Simulation summary

Task: estimate the B3LYP result for BaZnO2 in Cmcm (at 8 GPa) (remark: doubtful: differences from other cells or methods may come from unequal k-meshes, smearings or other settings).
Answer: lowest optical phonon frequency at Γ (imaginary shown as negative) 88.93 cm^-1

Task: estimate the PET-OMat-S (machine-learned potential) result for Cu2 N1 Sr4 in I4/mmm.
Answer: lowest optical phonon frequency at Γ (imaginary shown as negative) 53.19 cm^-1

Q: What does N12 give for Sr3Sc2O5Se in P4/mmm (on the lattice of Sr3Sc2O5Te)?
A: The lowest optical phonon frequency at Γ (imaginary shown as negative) is -42.17 cm^-1, the ε_∞ (isotropic average) is 4.752, the orientationally averaged refractive index in the long-wavelength limit is 2.180 and the signed birefringence (n_ε − n_ω) is -0.010.

As measured, unstrained MgAl2O4 (spinel, Fd-3m) has a thermal conductivity of 15.1 W/(m K) (ceramic).
Task: estimate the DFT (r2SCAN) result for magnesium aluminium oxide spinel in Fd-3m (-0.8% uniaxial strain parallel to [110]).
Answer: lowest optical phonon frequency at Γ (imaginary shown as negative) 268.2 cm^-1, directionally averaged lattice thermal conductivity κ_L at 300 K 38.28 W/m·K and mean phonon thermal conductivity κ_ph at 300 K, excluding phonon-isotope scattering 38.77 W/m·K

Q: What does DFT (r2SCAN) give for In1 O2 S1 Y1 in P4mm?
A: The lowest optical phonon frequency at Γ (imaginary shown as negative) is 124.7 cm^-1, the directionally averaged lattice thermal conductivity κ_L at 300 K is 11.76 W/m·K, the lattice thermal conductivity perpendicular to the c axis at 300 K is 13.42 W/m·K, the κ_L along the c axis at 300 K is 8.438 W/m·K and the mean phonon thermal conductivity κ_ph at 300 K, excluding phonon-isotope scattering is 11.79 W/m·K.

Q: What does EAM (force field) give for PtAu in Pmma?
A: The lowest optical phonon frequency at Γ (imaginary shown as negative) is 48.36 cm^-1.

Task: estimate the SevenNet-l3i5 (machine-learned potential) result for Cu4 Zn5 in I4/mmm (under 4 GPa) (remark: doubtful: it relaxed to a cell whose proportions differ from the given one's by over 8%).
Answer: lowest optical phonon frequency at Γ (imaginary shown as negative) 110.5 cm^-1

Task: estimate the DFT-PBEsol result for Ag1 K1 O4 Zn3 in Cm ((010) plane strained biaxially by +1.6%).
Answer: lowest optical phonon frequency at Γ (imaginary shown as negative) -75.93 cm^-1

Task: estimate the DFT (r2SCAN) result for Ni3 W1 in Pm-3m.
Answer: lowest optical phonon frequency at Γ (imaginary shown as negative) 152.9 cm^-1

Q: What does r2SCAN+D3(BJ) give for Pt3 S8 Sn1 in C2/m (with the lattice vectors of SnPt3Se8)?
A: The lowest optical phonon frequency at Γ (imaginary shown as negative) is 16.77 cm^-1.

Task: estimate the DFT (r2SCAN) result for Ag1 Cu1 Hg1 Sn1 Te4 in I-4 (under 4 GPa).
Answer: lowest optical phonon frequency at Γ (imaginary shown as negative) 15.69 cm^-1

Q: What does DFT (r2SCAN) give for Ga1 In1 N4 Y2 in R3m (+3.6% uniaxial strain parallel to [11-20])?
A: The lowest optical phonon frequency at Γ (imaginary shown as negative) is 34.08 cm^-1.